rhombohedral CrIP [R3m]; rev-vdW-DF2; net magnetization 0.67 μB per atom
Zn4SeTe3 [Amm2], neutral Te vacancy (site 2 of 2), 32-atom cell, from the pure elements; PBEsol+D3(BJ) (remark: doubtful: it includes the strain energy of another functional's geometry); formation energy 3.46 eV
(11-20) rhombohedral AlInO4Zn surface [R3m], film thickness 8.2 Å; HSEsol; IP 7.10 eV
orthorhombic ordered NbS1.5Te0.5 [Pmn2_1]; r²SCAN; DOS near E_F (about ±0.4 eV) 0.620 states/eV per atom
CuAlTe2 [I-42d], (110) surface, 4.2 Å film; GGA-PBEsol; IP 5.48 eV
cubic BiSe4Y3 [Pm-3m]; GGA-PBEsol (remark: doubtful: the cell and its end members may not have kept one structure); ΔE_mix vs. Fm-3m BiSe and Fm-3m YSe 85.28 meV/atom
monoclinic CrPS4 [C2/m], neutral P_{Cr} defect, supercell size: 36 atoms; r2SCAN+rVV10; mean radial displacement of the defect's first coordination shell (positive outward) 0.051 angstrom; displacement d_max of the most displaced host atom 0.116 angstrom
(110) InP surface, film thickness 10.4 Å; HSE06@PBE; electron affinity 3.89 eV; vs measured: electron affinity = 4.38 eV (single crystal, (110) face, photoelectric threshold minus gap)
trigonal HfSeTe [P3m1], atomically thin sheet, N = 3 layers; DFT-LDA (remark: doubtful); electron work function 5.14 eV
(010) monoclinic ordered Ge0.5Si0.5O2 surface [P2_1/c], film thickness 8.7 Å; r²SCAN; computed bandgap energy 3.82 eV
L12 HfRh3, Ti_{Hf} defect, 1 of 8 replaced; GGA-PBEsol; DOS near E_F (about ±0.4 eV) 0.883 states/eV per atom
rhombohedral AgCrTe2 [R3m], neutral C_{i} defect, supercell size: 28 atoms; r²SCAN; total spin magnetic moment of the cell 19 Bohr magnetons; highest spin magnetic moment among all atomic sites 3.206 Bohr magnetons
chalcostibite CuSbS2 [Pnma], (100) surface, 12.0 Å film; r²SCAN; electron affinity 4.79 eV; vs measured: CuSbS2 (Pnma): electron affinity = 3.43 eV (XPS)
Ta2VC3 [Immm], (010) surface, 6.5 Å film; GGA-PBEsol; nearest-neighbor distance averaged over all atoms 2.095 angstrom; distance between the top and bottom atomic planes of the slab 4.487 angstrom; minimum interatomic distance 1.967 angstrom
(11-20) trigonal C2Cs2Pt surface [P-3m1], film thickness 8.6 Å; r²SCAN; IP 2.06 eV
CsRbCl2 [P-3m1], (10-10) surface, 4.0 Å film; PET-OMAD-S (machine-learned potential); surface energy γ 0.14 J/m2
(100) orthorhombic ordered Si0.5Sn0.5 surface [Pmm2], 14.9-Å-thick slab passivated with hydrogen; GGA-PBE; film thickness t between the outermost non-hydrogen atom centers 13.20 angstrom; d_min (non-H atoms only) 2.360 angstrom
monoclinic Ge3Si2Sn [Cm], C_{Ge} defect (next to 2 Si and 2 Sn), +2.4% biaxial strain in the (001) plane, 1/15 doping; DFT-LDA (remark: doubtful: it includes the strain energy of another functional's geometry); substitution energy E_sub 2.09 eV
MoCo [P4/mmm], (101) surface, 4.3 Å film; AM05; electron work function 4.59 eV
(11-20) trigonal CoCu2Ru surface [P3m1], film thickness 3.9 Å; GGA-PBEsol; nearest-neighbor distance averaged over all atoms 2.388 angstrom; distance between the top and bottom atomic planes of the slab 2.417 angstrom; minimum interatomic distance 2.233 angstrom
(11-20) rhombohedral AlInO3 surface [R3c], film thickness 7.8 Å; GGA-PBE; computed smallest valence-to-conduction band gap at the same k-point 1.687 eV
CuAl5 [P-3m1], neutral Cu vacancy, 48-atom cell; r²SCAN; DOS near E_F (about ±0.4 eV) 0.342 states/eV per atom
HfTiW4 [F-43m]; RPBE; DOS near E_F (about ±0.4 eV) 0.478 states/eV per atom
Cs2SiF6 [Fm-3m]; HSE06@PBE; computed smallest valence-to-conduction band gap at the same k-point 9.383 eV